Computed values

BeTe (F-43m); hybrid DFT (HSE06); calculated smallest direct band-gap energy E_g,dir: 4.48 eV; vs measured: smallest direct gap 4.1 eV (298 K)
BeSiN2 (Pca21); hybrid DFT (HSE06); calculated smallest direct band-gap energy E_g,dir: 7.17 eV